Calculated properties

With DFT-HSE06, we obtain for ilmenite-type LiNbO3 [R-3] (+5.4% shear strain between [1-100] and [0001]) a computed smallest direct gap of 5.586 eV, a strain energy of 1.804 meV per atom and a τ_shear of 0.933 GPa. Experiment gives unstrained LiNbO3 (R3c) a smallest direct gap of 3.8 eV (single crystal, optical absorption).

Calculations on C6H14O5 [C2] (at 3 GPa) with rVV10 yield a computed smallest direct gap of 6.014 eV.

Calculations on PdS2Br6 [#2] with r2SCAN+rVV10 yield a computed smallest direct gap of 1.334 eV.

Calculations on CH4N2Te [Pnma] with HSE06+D3 yield a computed smallest direct gap of 3.735 eV.

With evGW0@r2SCAN, we obtain for ordered Sn0.5Si2.5N4 [#82] (on the lattice of GeSi5N8) a computed smallest direct gap of 5.993 eV.

Calculations on CBrN [#59] (on the lattice of CClN) with r2SCAN-L yield a computed smallest direct gap of 4.788 eV.

Calculations on Zr3Si5C8 [#156] with DFT-r2SCAN yield a computed smallest direct gap of 1.080 eV.

With DFT-r2SCAN, we obtain for Pb2SnZrO6 (lead tin zirconium oxide) [#123] (on the lattice of Pb2SnTiO6) a computed smallest direct gap of 3.015 eV.